First-principles data

Compound & Space group & Case & Theory & Remark & Result \\
\hline
ordered Be5Zn0.5Cd0.5O6 & P1, no. 1 & (010) biaxial strain, ε = +1% & DFT (PBE) & - & lattice parameter a 5.443 angstrom; unit-cell parameter b 5.366 angstrom; unit-cell edge length c 7.766 angstrom; theoretical density 3.873 g/cm³; nearest-neighbor distance averaged over all atoms 1.678 angstrom; distance from beryllium to the closest atom in its first coordination shell 1.576 angstrom \\
RbAu4In6 & P-6m2, no. 187 & - & SCAN & doubtful: it includes the strain energy of another functional's geometry & enthalpy of formation -0.39 eV per atom \\
L10 AgSbTe2 & - & - & DFT (PBE) & doubtful & electronic density of states near the Fermi level (within about 0.2 eV) 0.423 states/eV per atom; Fermi velocity averaged over the Fermi surface 5.235 10⁵ m/s \\
LaBiIn2O6 & P-3m1, no. 164 & (0001) biaxial strain, ε = -1.6% & DFT (PBEsol) & - & mean atomic volume 15.1 A^3/atom \\
KLa2TaO6 & P21/c, no. 14 & - & DFT (PBE) & doubtful: it includes the strain energy of another functional's geometry & enthalpy of formation -3.02 eV per atom \\
WReSe2Te2 & P-6m2 & - & LDA (VWN) & - & electronic density of states near the Fermi level (within about 0.2 eV) 0.471 states/eV per atom; maximum spin magnetic moment on a single atom 0.000 μB \\
TiTaRu2 & P4/mmm, no. 123 & (001) biaxial strain, ε = -1% & DFT (PBEsol) & - & theoretical band-gap energy 0.00 eV \\
NaFeHf2F11 & C2/m, no. 12 & - & r2SCAN meta-GGA & - & net magnetic moment μ 0.27 Bohr magnetons per atom \\
MoSeO6 & Pmn21, no. 31 & - & rev-vdW-DF2 & - & mean atomic volume 14.4 A^3/atom \\
Hf2Ti3NbN6 & C2/m, no. 12 & (001) biaxial strain, ε = -2% & DFT (PBEsol) & - & mean atomic volume 10.0 A^3/atom \\
HfSnSe4 & - & 2D slab & DFT (PBEsol) & - & electron work function 5.84 eV \\
Ga2AlAs3 & P3m1, no. 156 & -2.4% (10-10) biaxial strain, out-of-plane dimension fixed & GW (G0W0 from PBE) & - & theoretical lowest direct band-gap energy E_dir 1.490 eV \\
CdPbTe2 & R3m, no. 160 & - & DFT (PBEsol) & without LO-TO splitting & maximum zone-center phonon frequency (no LO-TO splitting) 142 1/cm \\
K6TaNbSe16 & C2 & -2% biaxial strain in the (001) plane & DFT (PBE) & - & energy relative to the unstrained structure 1.835 meV per atom; mean biaxial stress (tension positive) -0.457 GPa \\
InB2Sb2As & Imm2, no. 44 & - & PET-OMat-S (machine-learned potential) & - & enthalpy of formation 0.26 eV per atom \\
TiTaAl2 & P4/mmm, no. 123 & - & PET-OMat-S (machine-learned potential) & - & Hill-averaged shear modulus G_H 68.92 GPa; isotropic Young's modulus in the Voigt–Reuss–Hill (VRH) scheme 175.5 GPa; c11 262.6 GPa; c12 42.13 GPa; c13 97.28 GPa; c33 167.9 GPa \\
Cr3Se4 & - & sheet, +2% uniaxial strain along a shortest lattice vector & DFT (PBEsol) & - & nearest-neighbor distance averaged over all atoms 2.495 angstrom; thickness d from the bottommost to the topmost atom 8.956 angstrom; distance from selenium to the closest atom in its first coordination shell 2.432 angstrom; distance from Se to its farthest first-shell neighbor 2.688 angstrom; resulting in-plane strain in the transverse direction -0.530 % \\
CuAlW2O8 & P2 & - & DFT (PBEsol) & doubtful & reciprocal of the direction-averaged inverse hole effective mass 1.837 m_0 \\
PtSn2 & I4/mmm, no. 139 & at the lattice parameters of PtBi2 & PBE+D3(BJ) & - & electronic density of states near the Fermi level (within about 0.2 eV) 0.550 states/eV per atom; Fermi velocity averaged over the Fermi surface 7.652 10⁵ m/s \\
ordered Ta0.5Nb0.5N & P3m1, no. 156 & - & DFT-LDA & - & lattice parameter a 3.125 angstrom; unit-cell edge length c 5.984 angstrom; theoretical density 9.907 g/cm³; nearest-neighbor distance averaged over all atoms 1.964 angstrom \\
BiSbSe2Te & - & sheet & DFT (PBEsol) & - & lattice parameter a 4.135 angstrom; nearest-neighbor distance averaged over all atoms 2.885 angstrom; thickness d from the bottommost to the topmost atom 7.186 angstrom; distance from tellurium to the closest atom in its first coordination shell 3.127 angstrom; distance from Te to its farthest first-shell neighbor 3.212 angstrom \\
Sc2Ge3Se6 & R3m, no. 160 & - & rev-vdW-DF2 & - & electronic density of states near the Fermi level (within about 0.4 eV) 0.202 states/eV per atom \\
TeMoO6 & P4mm & - & DFT (PBE) & - & mean atomic volume 14.0 A^3/atom \\
fluorite-type PtGa2 & Fm-3m, no. 225 & - & DFT-LDA & - & electronic density of states near the Fermi level (within about 0.2 eV) 0.376 states/eV per atom; Fermi velocity averaged over the Fermi surface 10.67 10⁵ m/s \\